PBEsol gives TiCo5 (Cmmm) (at the lattice parameters of TiIr5) (remark: doubtful) a density of electronic states g(E) within roughly 0.2 eV on either side of the Fermi level of 1.068 states/eV per atom, a degree of spin polarisation around EF of -61.03 % and a maximum site-projected spin moment of 1.705 μB. PBEsol gives Pb2CdSnSe4 (R3m) an atomic volume of 26.3 Å^3/atom. r²SCAN+D3(BJ) predicts that NaPS2 (Cc) (remark: doubtful: it includes the strain energy of another functional's geometry) has a formation energy of -0.79 eV per atom. HSE06 gives InGa2N2As (Imm2) (ε_biax = +1.5% in the (001) plane) an atomic volume of 16.1 Å^3/atom. N12 gives Zr3C2P (P6_3/mmc) a density of electronic states g(E) within roughly 0.4 eV on either side of the Fermi level of 0.287 states/eV per atom. PBEsol gives YNiCu (P-6m2) a unit-cell parameter a of 4.056 Å, a c of 3.606 Å, a ρ of 6.824 g/cm^3 and a mean nearest-neighbour distance of 2.546 Å. PBEsol+SOC predicts that Ge5Si (P3m1) has a theoretical minimum vertical band gap of 0.250 eV. HSE06+D3 gives PbCdBr2I2 (C2/m) (under +2.25% shear between [010] and [001]) a theoretical minimum vertical band gap of 3.741 eV, an E(ε) − E(0) of 0.652 meV atom⁻¹ and a shear stress component of 0.248 GPa.